Compound & Case & Functional & Remark & Number of gauche defects in the chains [per cell] & Mean molecule–substrate bond count [per molecule] & Average distance from the adsorbate's O to the surface Au atoms it is bonded to [Å] \\
\hline
Au(111) (clean surface) & ordered monolayer of the carboxylic acid C7H5F9O2 (R-COOH → RCOO* + ½ H2, R = 1H,1H,2H,2H-perfluorohexyl), Γ = 3.43 molecules nm⁻², 1/cell & rev-vdW-DF2 & without the herringbone reconstruction & 0 & 2 & 2.25 \\